Simulation summary

Task: estimate the RPBE on r2SCAN geometries result for a vanadium atom occupying a Si lattice site in orthorhombic titanium monosilicide (TiSi) [Pnma, #62] (remark: not checked against measurements).
Answer: solution energy (against bulk V and bulk Si) 2.41 eV

Task: estimate the RPBE on r2SCAN geometries result for a Cr atom occupying a Zr lattice site in cubic zirconium(III) nitride (ZrN) [Fm3̄m, #225] (chemical potentials bounded by the elemental phases or spontaneous vacancy formation, competing compounds not considered) (remark: not checked against measurements).
Answer: solution energy (Zr-rich, Cr from bulk Cr) 2.70 eV and solution energy (N-rich, Cr from bulk Cr) 0.73 eV